Computed values

## an O vacancy holding two H in amorphous In-Ga-Zn oxide (In:Ga:Zn = 3:1:1), 8 sampled sites that can trap electrons, Fermi level at the conduction band minimum
HSE06 results
remark: a learned potential made the glass; not checked against measurements
fraction of sites with stable charge state +2: 100 %

## an O vacancy in amorphous InGaZnO4 of low density (5.24 g/cm³), 32 sampled sites that can trap electrons, Fermi level at the conduction band minimum
r2SCAN results
remark: a learned potential made the glass; not checked against measurements
fraction of sites with stable charge state +2: 56 %
fraction of sites with stable charge state 0: 44 %

## O vacancy occupied by two H in amorphous In-Ga oxide with In:Ga = 3:1, 8 sampled sites that can trap electrons, Fermi level at the conduction band minimum
DD-PBE0 results
remark: a learned potential made the glass; not checked against measurements
fraction of sites with stable charge state +2: 100 %